Computed values

We ran PET-MAD-S 1.6 (machine-learned potential) on monoclinic ordered Ta₀.₂Nb₀.₈N [Cm] (under biaxial strain of +3% in the (001) plane, other dimensions fixed) and found that its ΔE vs. the undeformed cell is 40.47 meV atom⁻¹ and its average of the two in-plane principal stresses (tension taken as positive) is 19.23 GPa.